Computed values

formula; case; method; remark; ¹⁴N quadrupole coupling constant e²qQ/h [MHz]; integrated spin magnetization in the atom's Voronoi volume [electrons]
wurtzite gallium(III) nitride; substitutional As on the Ga site (As_Ga), charge +1, spin 1/2, about C3v symmetry, nucleus: N with 4 Ga at 1.93 to 1.95 Å, 3.05 Å from the atom with the most spin, mean of 3 alike; r2SCAN on HSE06 geometries; this charge is never the stable one; -0.16; 0.013
beta-silicon nitride; Si-H pair (Si_N–H_i), charge -1, spin 1/2, on the N site with 3 Si at a mean 1.74 Å, about C1 symmetry, nucleus: N with 3 Si at 1.71 to 1.77 Å, 3.26 Å from the atom with the most spin; r2SCAN on HSE06 geometries; this charge is never the stable one; -2.05; 0.032
w-aluminum nitride; B-vacancy pair (B_Al–Va_Al), charge 0, spin 3/2, about C1 symmetry, nucleus: N with 3 Al at 1.85 Å, 3.42 Å from the atom with the most spin; r2SCAN on HSE06 geometries; -; 3.02; 0.478